Calculations on SrFeF5 (P21/c, monoclinic) with r²SCAN + SOC yield a magnetocrystalline anisotropy constant of 0.051 MJ/m³ and a magnetic anisotropy ΔE of 0.030 meV per magnetic atom.